Computed values

According to r2SCAN, the V(O)-N(O) associate in α-Al2O3 (total spin moment of 0 μB in the +3 charge state and 1 μB in the +2 charge state, with a metastable structure in the +2 charge state) (remark: it has rearranged away from the named sites; one vibration describes it poorly; such values missed their lab check) has an effective harmonic phonon energy of the q = +3 potential energy curve in the +3/+2 configuration coordinate diagram of 42 meV, a Huang-Rhys parameter for charge state +2, from the relaxed geometry of charge state +3 of 82, an effective harmonic phonon energy of the q = +2 potential energy curve in the +3/+2 configuration coordinate diagram of 54 meV and an emission linewidth at 0 K for electron capture by the +3 charge state of 0.54 eV.

At the HSE06 level, Sr on Hf's site in HfO2 [Pca21] (net spin 1 μB at charge -1 and 0 μB at charge -2) (remark: one charge is never the lowest (negative U); such values missed their lab check) shows an effective harmonic phonon energy of the q = -1 potential energy curve in the -1/-2 configuration coordinate diagram of 29 meV, an E_rel (q = -2, from the q = -1 geometry) of 1.64 eV, a Huang-Rhys parameter for charge state -2, from the relaxed geometry of charge state -1 of 48, an effective harmonic phonon energy of the q = -2 potential energy curve in the -1/-2 configuration coordinate diagram of 31 meV and an emission linewidth at 0 K for electron capture by the -1 charge state of 0.63 eV.

At the HISS level, Pd(Ti) in rutile (TiO2) (total magnetic moment 1 μB for q = +1 and 0 μB for q = 0) (remark: the same atoms are lower as another defect; depends on the cell's size; such values missed their lab check) shows an effective harmonic phonon energy of the q = +1 potential energy curve in the +1/0 configuration coordinate diagram of 34 meV, an E_rel (q = 0, from the q = +1 geometry) of 1.17 eV, a Huang-Rhys parameter for charge state 0, from the relaxed geometry of charge state +1 of 30, an effective harmonic phonon energy of the q = 0 potential energy curve in the +1/0 configuration coordinate diagram of 34 meV and an emission linewidth at 0 K for electron capture by the +1 charge state of 0.52 eV.

According to r2SCAN, N(i) in monoclinic ZrO2 (total magnetic moment 1 μB for q = +2 and 0 μB for q = +1) (remark: such values missed their lab check) has an effective harmonic phonon energy of the q = +2 potential energy curve in the +2/+1 configuration coordinate diagram of 34 meV, an E_rel (q = +1, from the q = +2 geometry) of 1.94 eV, a Huang-Rhys parameter for charge state +1, from the relaxed geometry of charge state +2 of 33, an effective harmonic phonon energy of the q = +1 potential energy curve in the +2/+1 configuration coordinate diagram of 57 meV and an emission linewidth at 0 K for electron capture by the +2 charge state of 0.48 eV.